Calculated properties

bare m-HfO<sub>2</sub>(001) surface, surface O atom (bonded to 2 Hf, and to C of the adsorbate; 0.2 Å above the adsorbate-free surface's top heavy atom) beside intact adsorbed acetylacetone (enol), 0.95 nm⁻² coverage; r2SCAN+rVV10 (remark: the surface is metastable, as it has a lower form; at best metastable, as a reacted form is lower; a bond of the surface opens); bond length d(O-Hf) 2.14 Å; d(O–C_ads) 1.43 Å